DFT results

Ir3Fe3Cu2 (Cmmm) / HSE06 / magnetic moment 1.57 μ_B/atom
rhombohedral Y3Se2 (R-3m) / LAK / electronic DOS in a window of about ±0.2 eV centered on the Fermi energy 0.779 states/eV per atom
tetragonal Ti3Pd5 (P4/mmm) / SOGGA / electronic DOS in a window of about ±0.2 eV centered on the Fermi energy 0.656 states/eV per atom
monoclinic La4FeCuCo2Ge8 (Cm) / HSE06 / theoretical energy gap 0.00 eV
rhombohedral Pt2Sn3 (R-3c) / r2SCAN / theoretical density 10.78 g/cm³ / mean nearest-neighbour distance 2.651 angstrom / unit cell dimension a 6.844 angstrom / lattice parameter c 17.00 angstrom / minimum Pt–neighbor distance d_min 2.651 angstrom
tetragonal Fe4CoGa5 (P4/mmm), (001) biaxial strain, ε = -2% / PBEsol+DMFT / largest screened d-shell local moment in the paramagnetic phase 0.700 Bohr magnetons / maximum instantaneous local moment of a d shell 1.806 Bohr magnetons / effective mass enhancement 1.801
rhombohedral LiBi2NbO6 (R3), ordered, space group R3, 40% unlike pairs / HSE12s (remark: doubtful: a label or description may not fit the structure that was computed) / median energy of optical transitions 6.910 eV
tetragonal MnPd (P4/mmm), under uniaxial strain of -0.75% in the [001] direction / LDA / magnetic moment 0.00 μ_B/atom